First-principles data

- ScSiTe3 in P-31m: PET-OMat-S+D3(BJ) (machine-learned potential) incompressibility 28 GPa
- Mg2MnHgTe4 (magnesium manganese mercury telluride) in P3m1: SevenNet-0+D3(BJ) (machine-learned potential) (remark: not the ground state; without LO-TO splitting) highest Γ-point phonon frequency 258 1/cm